BeZn3Te4 (space group P-43m, #215), N(Te) by r2SCAN, against HSE06's band edges → donor level below the CBM 2.72 eV, acceptor charge transition level referenced to the VBM 0.09 eV, trap depth of the deepest defect level, relative to the nearest band edge 0.09 eV